## C13H9ClN2O2S in P-1
r2SCAN+rVV10 results
Cl quadrupolar coupling magnitude: 68.5 MHz
highest-frequency Cl NQR line: 34.3 MHz

## NaCa2ScCl8 in P2/m
r2SCAN+rVV10 results
Ca quadrupolar coupling magnitude: 0.805 MHz
highest-frequency Ca NQR line: 0.161 MHz
electric field gradient Vzz at Sc: 1.95 ×10²¹ V/m²
quadrupole asymmetry parameter for scandium: 0.20
Sc quadrupolar coupling magnitude: 10.4 MHz
highest-frequency Sc NQR line: 2.22 MHz